Simulation summary

| crystal | space group | case | method | remark | isotropic ¹⁴N hyperfine coupling a [MHz] | axial ¹⁴N hyperfine coupling b (A∥ = a + 2b) [MHz] |
|---|---|---|---|---|---|---|
| beta-Si3N4 | P63/m | Ge on Si's site next to a vacancy of N, charge 0, spin 1/2, on the N site with 3 Si at a mean 1.73 Å, about Cs symmetry, nucleus: N with 2 Si at 1.72 Å and 1 Ge at 1.95 Å, 3.02 Å from the atom with the most spin | r2SCAN on HSE06 geometries | in a test radical the isotropic part was over 25% off the all-electron value | 19.0 | 2.00 |